Calculated properties

* ScTe [P63/mmc]: WC DOS within ~0.4 eV of EF 0.693 states/eV per atom
* Mn₂CoIn [F4̄3m, cubic]: r²SCAN (remark: not the ground state) volume 14.7 A^3/atom
* Zn4Ga2MgAl [C2/m], 2 + 2 superlattice: GGA-PBEsol DOS within ~0.4 eV of EF 0.310 states/eV per atom
* FeNiCo₆Al₄ [Pmmm, orthorhombic], 1 + 1 superlattice: r2SCAN-L DOS within ~0.4 eV of EF 0.537 states/eV per atom, spin polarization near the Fermi level -26.12 %, highest spin moment of any atom 2.802 μB
* HfZrFe₇ [C2/m, monoclinic], 2 + 2 superlattice: GGA-PBEsol average distance from Zr to its 16 nearest neighbors 2.874 Å, average distance from Hf to its 16 nearest neighbors 2.869 Å
* LaCN2Br [P21/m]: SevenNet-0 (machine-learned potential) formation energy per atom -1.24 eV/atom
* barium titanium sulfide [Pm3̄m, cubic]: SCAN DOS within ~0.4 eV of EF 0.208 states/eV per atom
* Cu₃Ni₃C₂ [R32, rhombohedral], 1 + 1 superlattice: TM (remark: doubtful: the average over energy may be far from the value at the Fermi level itself, and can even change the other way) DOS within ~0.4 eV of EF 0.362 states/eV per atom
* MgZnC [F4̄3m, cubic], 1 + 1 superlattice: SevenNet-l3i5 (machine-learned potential) Debye characteristic temperature from elastic data 573.1 K
* ordered Ba₀.₅Sr₀.₅S₃ [Pc, monoclinic], 2 + 2 superlattice: GGA-PBEsol directionally averaged hole effective mass (harmonic mean) 0.967 mₑ
* monoclinic wolframite scandium niobate: MACE-MPA-0 (machine-learned potential) volume 12.1 A^3/atom
* Sr₂Fe₂As₂N [C2/m, monoclinic]: r²SCAN formation energy per atom -0.67 eV/atom
* Nb2Pd3Pt3 [Pmmn], 2 + 2 superlattice: r²SCAN volume 15.5 A^3/atom
* MgMnMo₂O₈ [P2, monoclinic], 1 + 1 superlattice: PBEsol+DMFT maximum dynamically screened moment of a d shell in the paramagnetic state 4.717 μB, maximum equal-time d-shell moment 4.748 μB
* RuCoCuGa [P4mm]: r²SCAN bulk modulus B0 194 GPa
* PdCuTe₄ [P2/m, monoclinic]: SevenNet-0 (machine-learned potential) formation energy per atom -0.22 eV/atom